clean (100) surface of silicon with p(2×2) ordering of buckled dimers, Cl atom (in Cl3Si; bonded to Si; one of 3 alike) of the adsorbed product of the step SiCl3* → SiCl2* + Cl* (earlier: Si2Cl6 dissociates at its bond to SiCl3; SiCl3 = trichlorosilyl), coverage 0.85 per nm²
functional: r2SCAN+rVV10
remark: the product may have lower forms
d(Cl–Si): 2.07 Å
height above the topmost non-hydrogen atom of the adsorbate-free surface: 1.7 Å

amorphous In-Ga-Zn-O (In:Ga:Zn = 2:3:1), Ga atom (bonded to 4 O; 3.50 Å from the defect) at interstitial H (charge +1; as a hydroxyl; nearest metals Ga at 2.5 Å, In at 2.6 Å, In at 2.8 Å, In at 2.8 Å and In at 3.1 Å)
functional: HSE06 on r2SCAN geometries
remark: such values missed their lab check; a learned potential made the glass
⁷¹Ga quadrupole coupling constant (C_Q): -17.8 MHz

Cu2Al3 in P-3m1, randomly placed Cu vacancies, 6.0 per 100 lattice sites, or 15% of the Cu sites
functional: PBEsol
d$_{min}$(Cu–Cu): 2.60 Å
shortest Cu–Al distance: 2.41 Å
d$_{min}$(Al–Al): 2.59 Å

boron interstitial close to the SiO$_2$/Si$_3$N$_4$ interface, 1.1 Å into the amorphous Si3N4 from interface 2, bonded to 1 N + 2 O at charge +3, bonded to 1 N + 1 O + 1 Si at charge -1
functional: HISS
remark: one site in one model; a metastable level in HSE06; includes a wider rearrangement of the stack; not converged with the cell's size; the same calculation in HSE06 missed its lab check
E$_t$ − E$_v$ (0/-1), a-Si$_3$N$_4$: 1.81 eV

HCOOH* dissociation to HCOO* + H* at the (100) surface of rhodium
functional: r2SCAN+rVV10//rev-vdW-DF2
remark: the same calculation in rev-vdW-DF2 missed its lab check
activation barrier relative to the adsorbed reactant: 0.41 eV
transition-state energy relative to the gas-phase reactant: -0.57 eV

gaseous SiF(OH)3, name: fluorotrihydroxysilane
functional: binary-encounter-Bethe (BEB) theory on G0W0 levels//ωB97X-D3(BJ)
remark: not checked against measurements
energy of the electron-impact ionisation cross-section maximum: 98 eV

IGZO in P2/m, O-Al pair (O$_{\mathrm{i}}$–Al$_{\mathrm{Ga}}$), with its cations ordered, net spin 1 μB at charge -1 and 0 μB at charge -2, in a metastable form at charge -2
functional: r2SCAN
remark: one charge is never the lowest (negative U); the pair isn't bound at some charges; one vibration describes it poorly; such values missed their lab check
electron–phonon coupling strength (Huang–Rhys factor) in charge state -1, from the geometry of charge state -2: 38
effective vibrational quantum ħΩ at charge -1 along the generalized coordinate Q between charge states -1 and -2: 20 meV
electron–phonon coupling strength (Huang–Rhys factor) in charge state -2, from the geometry of charge state -1: 48
effective vibrational quantum ħΩ at charge -2 along the generalized coordinate Q between charge states -1 and -2: 29 meV
photoluminescence linewidth at 0 K for recombination of a valence-band hole with the defect in charge state -2: 0.35 eV

the reaction Cu(CF2C(O)CHC(CF3)O)(hfac)* → Cu(hfac)* + CF2C(O)CHC(CF3)O* on Al/Cu-terminated η2-CuAl(001) (axes b < c < a), hfac: hexafluoroacetylacetonate
functional: rev-vdW-DF2
remark: this method missed its lab check; the barrier may be too low, as DFT didn't follow the whole path
activation barrier relative to the adsorbed reactant: 0.16 eV

AlSb (space group F-43m) doped with 5.4×10²⁰ cm⁻³ Si occupying 3.12% of the Al sublattice, periodic array of neutral dopants, at the undoped r2SCAN+rVV10 lattice, no spin-orbit coupling
functional: HSE06 on r2SCAN geometries
remark: not checked against measurements
calculated mean in-gap impurity-band position ⟨E$_{IB}$⟩ − E$_{VBM}$ (majority spin): 1.45 eV
calculated lower edge of the spin-up (majority) impurity band in the bandgap relative to E$_V$: 1.09 eV
calculated top of the spin-up (majority) in-gap impurity band, referenced to the valence band top: 1.54 eV
majority-spin in-gap impurity band (IB) filling factor: 100 %
dopant (Si) contribution to the spin-majority defect band in the gap: 19 %
total projected weight on Si's neighbors of the in-gap impurity states in the majority spin channel: 43 %

zeta-niobium pentoxide, Co on the Nb site (Co$_{\mathrm{Nb}}$), with the pure elements as reservoirs
functional: r2SCAN with HSE06 band edges
remark: not checked against measurements
formation energy (E$_F$ = E$_g$/2): 8.26 eV
q minimizing the formation energy E$_f$(q) at E$_F$ = E$_g$/2 above the VBM: -2 e

amorphous InZnO_x (In/Zn = 2/1), O atom (bonded to 3 In and 1 Zn; 2.56 Å from the defect) at an O vacancy with one H 2.7 Å away (charge -1; as H on metal; the missing O was bonded to 3 In and 1 Zn; the metals nearest to the vacant site are In at 1.5 Å, In at 2.1 Å, Zn at 2.2 Å, In at 2.4 Å and In at 3.7 Å)
functional: LAK on r2SCAN geometries
remark: such values missed their lab check; a learned potential made the glass; it may ionize in a larger cell; metals trap two of the electrons, and in HSE06 such forms are almost never as stable as charge +1
¹⁷O quadrupole coupling C_Q (eQV_zz/h): 3.01 MHz

amorphous In-Ga-Zn oxide (In:Ga:Zn = 1:4:1), O atom (bonded to 1 Ga and 2 Zn; to 2 Ga and 2 Zn without the defect; 1.75 Å from the defect) at an O vacancy (charge +2; the missing O was bonded to 2 Ga and 2 Zn; nearest metals Ga at 2.0 Å, Zn at 2.4 Å, Ga at 2.8 Å, Zn at 2.9 Å and Zn at 3.3 Å)
functional: r2SCAN
remark: not checked against measurements; a learned potential made the glass; without the cell's charged background, about 0.2 eV higher per unit of positive charge; with the core hole its sign may differ
initial-state chemical shift of the O 1s binding energy from its mean in the defect-free film: 0.02 eV
O 1s binding energy shift without final-state effects, relative to the same atom in the absence of the defect: 0.26 eV

Pd3 supported on trimethylsilylated α-cristobalite SiO$_2$(101) with OSiMe3 and OH surface densities of 2.4 and 2.4 nm⁻², respectively, lowest form found, unreacted with the surface
functional: PBEsol
remark: the same calculation in r2SCAN+rVV10 missed its lab check; may include a change of the surface itself; an atom lies within the surface; rests on an intact structure that is metastable against reacting with the surface; the flat form isn't level
average adatom–adatom binding energy per atom of the cluster, isolated-adatom reference (positive = attractive): 0.18 eV
energy to remove one atom from the cluster as an isolated adatom: 0.31 eV
energy per atom relative to the bulk metal: 2.24 eV
binding energy per atom relative to free atoms (positive = bound): 2.21 eV

solid Pr(C5H4SiMe3)3 (C5H4SiMe3 has SMILES C[Si](C)(C)c1cc[cH-]c1), molecular crystal, space group Pbca, 8 formula units per primitive cell
functional: rev-vdW-DF2
mean Pr-C bond length: 2.797 Å
closest intermolecular C···H contact: 2.69 Å
closest approach of hydrogen atoms in different molecules: 2.21 Å
closest approach of carbon atoms in different molecules: 3.46 Å

a single Pt adatom on Ta(100)
functional: transition-state theory on r2SCAN+rVV10
remark: this method missed its lab check on barriers; the prefactor is assumed, and may be tenfold off
exchange rate per path with a surface atom at 25 °C: 1.7e-22 s⁻¹
exchange rate per path with a surface atom at 100 °C: 1.2e-15 s⁻¹
exchange rate per path with a surface atom at 250 °C: 7.7e-08 s⁻¹
exchange rate per path with a surface atom at 400 °C: 0.0016 s⁻¹

an O vacancy in amorphous Ga-Sn-Zn oxide (Ga:Sn:Zn = 1:2:4)
functional: r2SCAN
remark: a learned potential made the glass; not checked against measurements
σ over sites of the lowest single-hop barrier for vacancy migration, charge +2: 0.36 eV

a shorted capacitor of wurtzite Al0.67Sc0.33N (0001) between Pt(111) electrodes, 8 cation planes thick, ordered alloy with zigzag chains of the rarer cation, fcc Pt strained to fit the film, abrupt single-domain model, with W in place of the metal of the electrode's first plane at its top interface, at the top electrode
functional: spin-polarized r2SCAN+rVV10 on geometries relaxed without spin
remark: the same calculation in r2SCAN+rVV10 missed its lab check; an electrode reconstructed; includes any change in the interface's bonding
electron barrier change ΔΦ$_n$ upon polarization switching (away from the electrode minus toward it): -0.86 eV

o-hafnium oxide in Pca2$_1$, Ta-C pair (Ta$_{\mathrm{Hf}}$–C$_{\mathrm{O}}$), charge 0, spin 1/2, on the O site with 3 Hf at a mean 2.10 Å, about C1 symmetry, nucleus: Ta with 1 C at 1.96 Å and 6 O at 2.04 to 2.25 Å, part of the defect, 1.96 Å from the atom with the most spin
functional: r2SCAN on HSE06 geometries
remark: this charge is never the stable one; the electron may be partly the host's own
spin density integrated over the atom's Voronoi cell: 0.071 electrons

bare tetragonal SrTiO3(001), TiO2-ended, ordered monolayer of the sulfonic acid C6H6O3S (R-SO3H → RSO3* + H*, R = phenyl, H* on a surface anion), 2.2 molecules per nm², 2 per cell
functional: rev-vdW-DF2
remark: this kind of calculation missed its lab check; such changes were mostly too negative
change in work function after coating, taken as the vacuum-level step with band bending neglected: 0.55 eV

H interstitial near the 4H-SiC(11$\bar{2}$0)/nitrided SiO$_2$ interface, 1.4 Å into the amorphous SiO2 from interface 1, bonded to 1 N at charge +1, bonded to 1 Si at charge -1, Fermi level at the VBM of 4H-SiC, against H2 molecules
functional: HISS
remark: one site in one model; not checked against measurements
ΔH$_f$ (q = -1): 4.24 eV

fluorinated β-Ga2O3(010), with 11.6 F per nm², reaction Ga(NH2)* + F* + NH3(g) → Ga(NH2)2* + HF(g) at a top Ga atom (originally bonded to 3 F and 2 O), 1.37 nm² cell
functional: HSE06-D3(BJ)//r2SCAN+rVV10
remark: not checked against measurements; the surface is metastable, as it has a lower form
energy change on ligand uptake: -0.19 eV

Mg-doped 4H-SiC (P6₃mc, 1.56% of C sites substituted, 7.6×10²⁰ cm⁻³), periodic array of neutral dopants, site beside 4 Si (hexagonal), at the undoped r2SCAN lattice, site symmetry m, no spin-orbit coupling
functional: LAK on r2SCAN geometries
remark: not checked against measurements; another form is close in energy, and other methods may prefer it
shift due to doping of the lowest-lying minority-spin state of the split conduction band minimum (CBM): -1.596 eV
spectral weight (SW) of the lowest-energy minority-spin level arising from CBM splitting: 8 %
ΔE on doping, 2nd-lowest split CBM level (minority spin): 0.042 eV
minority-spin spectral weight of the second-lowest level of the split conduction band edge: 60 %
shift on doping of the third-lowest level of the split conduction band edge (minority spin): 0.160 eV
spectral weight of level 3 (third-lowest in energy) of the split conduction band edge, minority spin: 8 %

ZnTe in F-43m, Mg on Zn's site, neutral
functional: r2SCAN + T-matrix and Boltzmann transport
remark: this method missed its lab check; the change in the bonds probably reaches beyond the atoms calculated
phonon thermal conductivity at 300 K and a defect density of 1 × 10¹⁷ cm⁻³: 18.1 W/m·K
lattice thermal conductivity (LTC) with 1 × 10^18 defects/cm^3 at T = 300 K: 18.1 W/m·K
lattice thermal conductivity (LTC) with 1 × 10^19 defects/cm^3 at T = 300 K: 17.9 W/m·K
lattice thermal conductivity at 300 K for a defect concentration of 1 × 10²⁰ cm⁻³: 16.3 W/m·K
κ$_{lat}$(300 K) at a defect concentration of 1×10²¹ cm⁻³: 9.82 W/m·K

PdCl$_2$ bulk phase in Pnnm, etch reaction PdCl2(s) + 2 C2H6(g) → Pd(C2H5)2(g) + 2 HCl(g)
functional: RPBE//r2SCAN+rVV10
remark: only r2SCAN+rVV10 has a lab check's verdict
overall reaction energy per removed atom: 2.95 eV